Computed values

compound  space group  system  functional  remark  net moment [μB per atom]  experiment
Na4Li2FeO4  P42/nmc  -  PBE+U  -  0.4  -
MnRu3  R-3m  -  DFT-PBE  not the ground state  1.0  -
SrMnSbF  P4/nmm  -  DFT-r2SCAN  -  0.0  -
ReSSe  P-6m2  same cell size and shape as WSSe  PBE+D3(BJ)  -  0.1  -
Ni3Cu2SnO8  P63mc  -  DFT-r2SCAN  -  0.1  -
MnFeAs  P4/nmm  -  LAK  -  0.0  -
Fe2Pt3Ni3  P4mm  biaxial ε_∥ = -1%, (001) plane  DFT-PBEsol  -  1.1  -
MoReSSe3  P3m1  -  DFT-PBE  -  0.0  -
Y4MnIn  F-43m  -  DFT-PBE  -  0.3  -
IrMnSb  F-43m  same cell size and shape as NiMnSb  PBEsol+SOC  -  1.0  unstrained IrMnSb (C1_b half-Heusler, F-43m): saturation moment per atom = 1.27 μB
CuFe5Se6  P-3m1  -3% strain applied along the [11-20] axis  RPBE  -  0.6  -
Mn3FeGe4  R3  pressurized to 4 GPa  DFT-PBE  -  0.9  -
WCo3PtNi3  P-4m2  +1% uniaxial strain along [110]  DFT-PBEsol  -  0.4  -
SrCaRu2O6  Imm2  -  vdW-DF-C09  -  0.3  -
MoMn2Al8  C2/m  -  DFT-PBE  -  0.3  -
SrMnO3  I4/mcm  on the lattice of CaMnO3  DFT-PBEsol  -  0.0  -
double perovskite Ba2CaOsO6  -  pressurized to 3 GPa  DFT-PBE  -  0.2  -
barium iron tantalate  P4/mmm  -  DFT-PBE  not the ground state  0.4  -
KPtCoF5  Imma  -  DFT-r2SCAN  -  0.0  -
Fe2AlO4 spinel  Fd-3m  -  DFT-PBE  -  1.3  -
rutile VO2  P42/mnm  +2.25% shear strain between [001] and [110]  LDA (VWN)  -  0.3  -
KFe2PBr  I4mm  pressurized to 2 GPa  LAK  -  1.2  -
KAg3Mn4F12  Amm2  -  DFT-r2SCAN  -  0.0  -
Co6Ir  P-3m1  -  DFT-PBE  -  1.4  -